Simulation summary

Within r²SCAN-L, tetragonal Rb2CsTcO4 (space group I-4) is found to have an effective mass of electrons of 1.72 m0.